Computed values

Ruddlesden-Popper Ba₂SnO₄ by HSE06 with spin-orbit coupling where it matters, at 300 K → electron density-of-states effective mass (HSE06) 0.38 m0